First-principles data

(100) Hg₂MgTe₃ surface [Cmc2₁], outermost layer HgTe, subsurface MgTe by r2SCAN+rVV10 → outer atoms move out from slab middle (Te) 0.19 Å, outer atoms move out from slab middle (Hg) -0.62 Å
rutile germanium oxide, hydrogen–silicon complex (Hᵢ–Si_Ge) by DFT-HSE06 → net spin moment (charge +1) 0 μB